Simulation summary

Calculations on FeNb4Te4 in Pbam with r2SCAN+rVV10 yield a calculated band gap Eg of 0.00 eV. With DFT (r2SCAN), we obtain for Ba2In3Ge2 in C2/m a single-crystal elastic constant C11 of 63.4 GPa, a single-crystal elastic constant C12 of 25.3 GPa, a single-crystal elastic constant C13 of 17.5 GPa, a single-crystal elastic constant C22 of 60.7 GPa, a single-crystal elastic constant C23 of 21.5 GPa and a single-crystal elastic constant C33 of 67.2 GPa. Calculations on CsLaP4O12 in P21 with DFT (r2SCAN) yield a shear modulus of elasticity of 24.6 GPa, an E of 62.6 GPa, a transverse contraction ratio of 0.27, a crystal density of 3.28 g/cc, a bulk modulus −V(∂P/∂V) of 45.1 GPa and an A^U of 0.27. With DFT (r2SCAN), we obtain for MnNi6Sn in P-6m2 an imaginary part of the dielectric constant due to interband transitions at 0.5 eV of 63, an imaginary part of the dielectric constant due to interband transitions at 0.75 eV of 45, an imaginary part of the dielectric constant due to interband transitions at 1 eV of 49, an imaginary part of the dielectric constant due to interband transitions at 1.25 eV of 34, an imaginary part of the dielectric constant due to interband transitions at 1.5 eV of 29 and an imaginary part of the dielectric constant due to interband transitions at 2 eV of 21. With DFT (r2SCAN), we obtain for MoCo2Pt in I-4m2 a saturation magnetisation μ_0M_s of 0.62 T and a DOS spin polarization at EF of 24 %. Calculations on C5H9N2O8Sm in C2221 with r2SCAN+rVV10 yield a crystal density of 2.35 g/cc. With DFT (r2SCAN), we obtain for Fe2SbSe3 in Pm a number of 3d electrons per iron atom in filled states of 6.5, a mean energy of the filled iron 3d states measured from the Fermi level of -3.21 eV, a number of 5s electrons per antimony atom in filled states of 1.8, a mean energy of the filled antimony 5s states measured from the Fermi level of -9.37 eV, a number of 5p electrons per antimony atom in filled states of 3.1 and a mean energy of the filled antimony 5p states measured from the Fermi level of -3.46 eV. With DFT (r2SCAN), we obtain for V3MnFe2 in Cmmm a cell volume per atom of 13.1 Å^3/atom.